r2SCAN gives ScTiN2 (space group P4/mmm) (at 10 GPa) a min. optical phonon freq. at Γ (imag. as negative) of 293.2 1/cm.

PBEsol gives VNb2Ti2N5 (space group I4mm, no. 107) (+2% equibiaxial strain in (100)) a volume per atom of 9.9 Å^3/atom.

GLLB-SC gives Mg3ZnF8 (space group Immm) (remark: doubtful) an orientationally averaged effective hole mass (harmonic average) of 3.136 m_0.

PBE+U predicts that Re2Co2SrO7 (space group R32, no. 155) has a volume per atom of 19.8 Å^3/atom.

PBEsol gives GeSi2C2Sn (space group P3m1) (remark: without LO-TO splitting) a highest Γ-point phonon frequency of 789 1/cm.

PBE0@PBE predicts that Hf2ZrSr3O9 (space group P4/mmm, no. 123) has a calculated direct band gap of 6.422 eV.

PBE gives IrV3Dy2 (space group P63/mmc, no. 194) a lattice parameter along the a axis of 5.359 angstrom and a unit cell dimension c of 8.767 angstrom.

PBE predicts that Co2PBr (space group P-6m2, no. 187) (-1.5% biaxial (0001) strain at constant perpendicular cell length) has a min. optical phonon freq. at Γ (imag. as negative) of 41.66 1/cm.